Computed values

| compound | symmetry | functional | result |
|---|---|---|---|
| Chevrel-phase AgMo6S8 | - | r2SCAN | ρ 5.69 g cm⁻³; decomposition energy (negative if stable) 31 meV atom⁻¹; E_coh 4.77 eV per atom; N(EF) 0.53 per eV per atom |
| tetragonal AsCeIrN | #129 | r2SCAN | bulk modulus B0 106 GPa |